amorphous InGaZnO4 (cooled at 3 K/ps), O atom (bonded to 1 Ga and 3 Zn; 2.88 Å from the defect) at an O vacancy holding one H (charge +1; as H on metal; the missing O was bonded to 1 Ga and 2 Zn; nearest metals Ga at 1.5 Å, Zn at 2.0 Å, Zn at 2.6 Å, Ga at 2.9 Å and Ga at 2.9 Å) by r2SCAN (remark: not checked against measurements; a learned potential made the glass; includes a lasting rearrangement of the glass; without the cell's charged background, about 0.2 eV higher per unit of positive charge; with the core hole its sign may differ) => initial-state oxygen 1s core-electron binding energy minus its mean value in the film without defects 0.21 eV, ΔEB(O 1s, initial state) with respect to the same site in the defect-free cell -0.05 eV
a-In–Ga–Zn–O with cation ratio In:Ga:Zn = 4:2:3, O atom (bonded to 1 In, 1 Ga and 2 Zn; 2.99 Å from the defect) at interstitial H (charge +1; as a hydroxyl; nearest metals Zn at 2.5 Å, Zn at 2.5 Å, In at 2.5 Å, Ga at 2.8 Å and Ga at 2.8 Å) by r2SCAN (remark: not checked against measurements; a learned potential made the glass; without the cell's charged background, about 0.2 eV higher per unit of positive charge; with the core hole its sign may differ) => initial-state oxygen 1s core-electron binding energy minus its mean value in the film without defects -0.31 eV, ΔEB(O 1s, initial state) with respect to the same site in the defect-free cell 0.10 eV
amorphous gallium-zinc oxide (1:2 Ga:Zn), O vacancy (charge +2) by r2SCAN (remark: not checked against measurements; a learned potential made the glass; without the cell's charged background, about 0.2 eV higher per unit of positive charge; with the core hole its sign may differ; most sites include a lasting rearrangement of the glass) => initial-state O 1s ⟨EB(with defect) − EB(without defect)⟩ over the same O atoms within 4 Å of the defect (average of 7 sites) 0.15 eV, lowest of 7 per-site averages of the initial-state O 1s XPS binding energy shift for oxygen within 4 Å of the defect, with respect to the same atoms in its absence 0.03 eV, initial-state O 1s binding energy shift (averaged over O atoms within 4 Å of the defect, relative to the same atoms in the defect-free structure, maximum of 7 sites) 0.26 eV
a-In–Ga–Zn–O with cation ratio In:Ga:Zn = 3:1:1, O atom (bonded to 4 In; 3.58 Å from the defect) at an O vacancy holding one H (charge +1; as H on metal; the missing O was bonded to 2 In and 2 Zn; nearest metals Zn at 2.0 Å, In at 2.1 Å, In at 2.4 Å, Zn at 2.6 Å and Zn at 3.1 Å) by r2SCAN (remark: not checked against measurements; a learned potential made the glass; without the cell's charged background, about 0.2 eV higher per unit of positive charge; with the core hole its sign may differ) => initial-state oxygen 1s core-electron binding energy minus its mean value in the film without defects 0.30 eV, ΔEB(O 1s, initial state) with respect to the same site in the defect-free cell 0.03 eV
amorphous indium-gallium oxide (1:1 In:Ga), O atom (bonded to 3 In and 1 Ga; 3.03 Å from the defect) at interstitial H (charge -1; as H on metal; nearest metals In at 1.9 Å, In at 2.3 Å, In at 2.7 Å, In at 3.2 Å and Ga at 3.4 Å) by r2SCAN (remark: not checked against measurements; a learned potential made the glass; usually not the lowest form at this charge; without the cell's charged background, about 0.2 eV higher per unit of positive charge; with the core hole its sign may differ) => initial-state oxygen 1s core-electron binding energy minus its mean value in the film without defects 0.53 eV, ΔEB(O 1s, initial state) with respect to the same site in the defect-free cell -0.27 eV
amorphous In-Ga-Zn oxide (In:Ga:Zn = 2:2:1), O atom (bonded to 3 In and 1 Ga; 2.68 Å from the defect) at interstitial H (charge -1; as H on metal; nearest metals Ga at 1.8 Å, In at 2.0 Å, In at 2.7 Å, In at 3.0 Å and Ga at 3.0 Å) by r2SCAN (remark: not checked against measurements; a learned potential made the glass; usually not the lowest form at this charge; without the cell's charged background, about 0.2 eV higher per unit of positive charge; with the core hole its sign may differ) => initial-state oxygen 1s core-electron binding energy minus its mean value in the film without defects 0.02 eV, ΔEB(O 1s, initial state) with respect to the same site in the defect-free cell -0.02 eV
amorphous In-Ga-Zn oxide (In:Ga:Zn = 2:1:1), O atom (bonded to 2 In and 1 Ga; 3.86 Å from the defect) at interstitial H (charge +1; as a hydroxyl; nearest metals In at 2.4 Å, In at 2.5 Å, Ga at 2.6 Å, In at 2.8 Å and In at 3.0 Å) by r2SCAN (remark: not checked against measurements; a learned potential made the glass; without the cell's charged background, about 0.2 eV higher per unit of positive charge; with the core hole its sign may differ) => initial-state oxygen 1s core-electron binding energy minus its mean value in the film without defects 0.12 eV, ΔEB(O 1s, initial state) with respect to the same site in the defect-free cell 0.13 eV
amorphous indium-gallium oxide (2:1 In:Ga), O atom (bonded to 2 In and 1 Ga; 3.19 Å from the defect) at an O vacancy holding one H (charge -1; as H on metal; the missing O was bonded to 2 In and 1 Ga; nearest metals In at 1.4 Å, In at 1.9 Å, Ga at 2.2 Å, In at 3.4 Å and In at 3.4 Å) by r2SCAN (remark: not checked against measurements; a learned potential made the glass; metals trap two of the electrons, and in HSE06 such forms are almost never as stable as charge +1; without the cell's charged background, about 0.2 eV higher per unit of positive charge; with the core hole its sign may differ) => initial-state oxygen 1s core-electron binding energy minus its mean value in the film without defects 0.29 eV, ΔEB(O 1s, initial state) with respect to the same site in the defect-free cell -0.03 eV
amorphous In-Ga-Zn oxide (In:Ga:Zn = 1:3:2), O atom (bonded to 2 Ga and 1 Zn; 3.62 Å from the defect) (the lower in shift of 2 such) at interstitial H (charge -1; as a hydroxyl; nearest metals Ga at 2.4 Å, Zn at 2.6 Å, In at 2.9 Å, Zn at 3.0 Å and Zn at 3.0 Å) by r2SCAN (remark: not checked against measurements; a learned potential made the glass; metals trap two of the electrons, and in HSE06 such forms are almost never as stable as charge +1; includes a lasting rearrangement of the glass; without the cell's charged background, about 0.2 eV higher per unit of positive charge; with the core hole its sign may differ) => initial-state oxygen 1s core-electron binding energy minus its mean value in the film without defects -0.36 eV, ΔEB(O 1s, initial state) with respect to the same site in the defect-free cell -0.22 eV
a-In–Ga–Zn–O with cation ratio In:Ga:Zn = 3:1:2, O atom (bonded to 1 In, 1 Ga and 1 Zn; 3.19 Å from the defect) at an O vacancy holding one H (charge +1; as H on metal; the missing O was bonded to 3 In and 1 Ga; nearest metals In at 2.0 Å, In at 2.2 Å, In at 2.3 Å, Ga at 2.8 Å and Zn at 3.2 Å) by r2SCAN (remark: not checked against measurements; a learned potential made the glass; without the cell's charged background, about 0.2 eV higher per unit of positive charge; with the core hole its sign may differ) => initial-state oxygen 1s core-electron binding energy minus its mean value in the film without defects -0.36 eV, ΔEB(O 1s, initial state) with respect to the same site in the defect-free cell 0.13 eV
a-In–Ga–Zn–O with cation ratio In:Ga:Zn = 2:3:1, O atom (bonded to 1 In, 1 Ga and 2 Zn; 3.76 Å from the defect) at interstitial H (charge +1; as a hydroxyl; nearest metals Ga at 2.4 Å, Ga at 2.7 Å, In at 2.7 Å, Zn at 2.8 Å and Ga at 2.9 Å) by r2SCAN (remark: not checked against measurements; a learned potential made the glass; without the cell's charged background, about 0.2 eV higher per unit of positive charge; with the core hole its sign may differ) => initial-state oxygen 1s core-electron binding energy minus its mean value in the film without defects 0.27 eV, ΔEB(O 1s, initial state) with respect to the same site in the defect-free cell 0.07 eV
amorphous indium-gallium oxide (1:2 In:Ga), O atom (bonded to 1 In and 2 Ga; 2.83 Å from the defect) at interstitial H (charge -1; as H on metal; nearest metals Ga at 1.8 Å, In at 1.9 Å, In at 2.7 Å, Ga at 2.9 Å and Ga at 3.4 Å) by r2SCAN (remark: not checked against measurements; a learned potential made the glass; usually not the lowest form at this charge; without the cell's charged background, about 0.2 eV higher per unit of positive charge; with the core hole its sign may differ) => initial-state oxygen 1s core-electron binding energy minus its mean value in the film without defects 0.33 eV, ΔEB(O 1s, initial state) with respect to the same site in the defect-free cell 0.13 eV